Computed values

solute Fe at the Mo(110)/bcc-Ta(110) CSL heterointerface, one solute atom per 0.63 nm², with Ta strained 1.1% and 1.1% to fit a 9:8 surface-cell match at 19.5° rotation by r2SCAN (remark: not checked against measurements; an idealized interface, with no sites tried inside the Ta; an atom of the conductor has entered the other material) → free-surface segregation energy of a solute from a substitutional site in bulk Mo to the Mo fracture surface (negative if bound) -0.98 eV
antimony at the Σ5 (210)[001] symmetric tilt grain boundary in bcc molybdenum, A = 0.89 nm² per solute by r2SCAN (remark: not checked against measurements) → surface segregation energy from a substitutional site in bulk Mo, solute at its most stable site on either fracture surface (negative if bound) -3.64 eV